DFT results

formula, space group, theory, result
Ga3N2, Cmc21, r2SCAN, cell volume per atom 13 Å³ per atom
Zn2CoSi, F-43m, r2SCAN, formation enthalpy 0.2 eV/atom